DFT results

With r²SCAN+D3(BJ), we obtain for Nb4MoSSe9 (space group R3m) a density of states N(E) averaged over approximately EF ± 0.4 eV of 0.319 states/eV per atom, a spin polarization around the Fermi energy of -43.78 % and a highest spin moment of any atom of 0.621 Bohr magnetons.
With r2SCAN, we obtain for Mo_Sc in AlB2-type scandium diboride (space group No. 191) (1 out of 18) a density of states N(E) averaged over approximately EF ± 0.4 eV of 0.250 states/eV per atom.
Calculations on I1 Pt6 Te7 (space group No. 160) (large pair separation) with rMS-RPBEl yield a density of states N(E) averaged over approximately EF ± 0.4 eV of 0.347 states/eV per atom.
Calculations on B1 La1 Ni3 Pd1 (space group No. 191) with HSE12 yield a density of states N(E) averaged over approximately EF ± 0.4 eV of 0.306 states/eV per atom.
Calculations on Ag1 Co4 Nb2 W1 (space group No. 47) with BEEF-vdW yield a density of states N(E) averaged over approximately EF ± 0.4 eV of 0.979 states/eV per atom.
Calculations on Nb2 Se8 Ta1 W1 (space group No. 44) with HSE06+D3(BJ) (remark: doubtful: the cell's symmetry or starting geometry may have kept it from a lower structure) yield a density of states N(E) averaged over approximately EF ± 0.4 eV of 0.466 states/eV per atom.
With PBEsol, we obtain for neutral In_Zn (site 2 of 2) in In1 Mg1 Rh4 Zn2 (space group No. 123) (32-atom supercell) a density of states N(E) averaged over approximately EF ± 0.4 eV of 0.508 states/eV per atom.
With r2SCAN, we obtain for Ni1 Pd1 Ta1 Te3 (space group No. 11) a density of states N(E) averaged over approximately EF ± 0.4 eV of 0.442 states/eV per atom.
Calculations on a neutral Co-on-Zn antisite (site 2 of 4) in MgCoZn12 (space group C2/m) (28-atom cell) with OFR2 yield a density of states N(E) averaged over approximately EF ± 0.4 eV of 0.341 states/eV per atom.
With r²SCAN+SOC, we obtain for a neutral Pd vacancy (site 2 of 4) in Pd8AgZn2 (space group C2/m) (33-atom cell) a density of states N(E) averaged over approximately EF ± 0.4 eV of 0.762 states/eV per atom.
Calculations on Sn substituting for Al in Pt3Al (space group P4/mbm) (1 in 8) with r²SCAN+SOC yield a density of states N(E) averaged over approximately EF ± 0.4 eV of 0.500 states/eV per atom.
Calculations on Ru5 Sc6 (space group No. 71) with BEEF-vdW yield a density of states N(E) averaged over approximately EF ± 0.4 eV of 0.736 states/eV per atom.